{"formula": "amorphous In-Ga mixed oxide with a molar In-to-Ga ratio of 3:1", "case": "In atom (bonded to 6 O at 2.04 to 2.64 Å), quenched sample no. 6, free of defects", "xc": "HSE06 on r2SCAN geometries", "remark": "such values missed their lab check, which had only other elements; a learned potential made the glass", "indium-115 quadrupolar coupling C_Q [MHz]": 239}
{"formula": "amorphous 2:3:1 indium-gallium-zinc oxide", "case": "In atom (bonded to 6 O; 3.82 Å from the defect) at an O vacancy holding two H (charge +2; as one H on metal and a hydroxyl; the missing O was bonded to 1 In, 2 Ga and 1 Zn; nearest metals Ga at 1.8 Å, Ga at 2.3 Å, In at 2.4 Å, Zn at 2.8 Å and Ga at 3.4 Å)", "xc": "HSE06 on r2SCAN geometries", "remark": "such values missed their lab check, which had only other elements; a learned potential made the glass", "indium-115 quadrupolar coupling C_Q [MHz]": 225}
{"formula": "amorphous 3:1:1 indium-gallium-zinc oxide", "case": "In atom (bonded to 5 O; 2.97 Å from the defect) at interstitial H (charge -1; as H on metal; nearest metals Zn at 1.6 Å, In at 1.9 Å, In at 3.0 Å, In at 3.4 Å and In at 3.5 Å)", "xc": "LAK on r2SCAN geometries", "remark": "such values missed their lab check, which had only other elements; a learned potential made the glass; usually not the lowest form at this charge", "indium-115 quadrupolar coupling C_Q [MHz]": -196}
{"formula": "amorphous In-Zn oxide (In:Zn = 2:1)", "case": "In atom (bonded to 5 O; to 6 O without the defect; 2.08 Å from the defect) at an O vacancy with one H 2.7 Å away (charge -1; as H on metal; the missing O was bonded to 3 In and 1 Zn; the metals nearest to the vacant site are In at 1.5 Å, In at 2.1 Å, Zn at 2.2 Å, In at 2.4 Å and In at 3.7 Å)", "xc": "HSE06 on r2SCAN geometries", "remark": "such values missed their lab check, which had only other elements; a learned potential made the glass; it may ionize in a larger cell; metals trap two of the electrons, and in HSE06 such forms are almost never as stable as charge +1", "indium-115 quadrupolar coupling C_Q [MHz]": 163}
{"formula": "amorphous In-Ga mixed oxide with a molar In-to-Ga ratio of 2:1", "case": "In atom (bonded to 5 O; to 6 O without the defect; 2.43 Å from the defect) at an O vacancy (charge +2; the missing O was bonded to 4 In; nearest metals In at 2.3 Å, In at 2.4 Å, In at 2.5 Å, In at 2.8 Å and In at 3.0 Å)", "xc": "HSE06 on r2SCAN geometries", "remark": "such values missed their lab check, which had only other elements; a learned potential made the glass", "indium-115 quadrupolar coupling C_Q [MHz]": -230}
{"formula": "amorphous In-Zn oxide (In:Zn = 5:1)", "case": "In atom (bonded to 4 O at 2.06 to 2.14 Å), defect-free, quenched sample 5", "xc": "HSE06 on r2SCAN geometries", "remark": "such values missed their lab check, which had only other elements; a learned potential made the glass", "indium-115 quadrupolar coupling C_Q [MHz]": 372}
{"formula": "am-In2O3", "case": "In atom (bonded to 6 O; 2.54 Å from the defect) at interstitial H (charge +1; as a hydroxyl; nearest metals In at 2.5 Å, In at 2.6 Å, In at 2.6 Å, In at 3.0 Å and In at 3.4 Å)", "xc": "HSE06 on r2SCAN geometries", "remark": "such values missed their lab check, which had only other elements; a learned potential made the glass; the sign means little, as η is near 1", "indium-115 quadrupolar coupling C_Q [MHz]": -64}
{"formula": "amorphous In-Ga oxide (In:Ga = 1:1)", "case": "In atom (bonded to 6 O at 2.05 to 2.59 Å), defect-free, quenched sample 5", "xc": "HSE06 on r2SCAN geometries", "remark": "such values missed their lab check, which had only other elements; a learned potential made the glass; the sign means little, as η is near 1", "indium-115 quadrupolar coupling C_Q [MHz]": -70}